Calculated properties

formula; space group; case; functional; remark; γ_surf [J m⁻²]
Mg5Pt3(101); I4/mcm, tetragonal; t_film = 11.7 Å; N12; doubtful: it includes the strain energy of another functional's geometry; 1.2